DFT results

* trigonal CaMg₂Bi₂ (space group #164), uniaxial [0001] strain of -1.5%: PET-MAD-S 1.6 (machine-learned potential) (remark: without LO-TO splitting) highest zone-center phonon frequency 233 cm-1
* tetragonal Pb₂HfSnO₆ (space group #123), at a pressure of 5 GPa: SevenNet-0 (machine-learned potential) (remark: without LO-TO splitting) highest zone-center phonon frequency 762 cm-1